Computed values

* 4H-silicon carbide, Au interstitial defect, 4H polytype, charge 0, spin 1/2, about C1 symmetry, nucleus: C with 4 Si at 1.83 to 1.90 Å, 1.83 Å from the atom with the most spin: DD-PBE0 on HSE06 geometries (remark: this charge is never the stable one) A_iso(¹³C) 30.3 MHz, ¹³C anisotropic hyperfine parameter b (A∥ = a + 2b) 4.14 MHz, net unpaired spin inside the atomic Voronoi polyhedron 0.045 electrons
* diamond (carbon), Mg substitutional complexed with a Sn substitutional, charge +2, spin 1, about C3v symmetry, nucleus: C with 4 C at 1.50 to 1.55 Å, 1.5 Å from the atom with the most spin, mean of 3 alike: HSE06 hybrid DFT (remark: probably depends on the cell's size) A_iso(¹³C) -4.66 MHz, ¹³C anisotropic hyperfine parameter b (A∥ = a + 2b) 0.72 MHz, net unpaired spin inside the atomic Voronoi polyhedron 0.003 electrons, net s-electron spin within the atom's projector augmented-wave sphere -0.001 electrons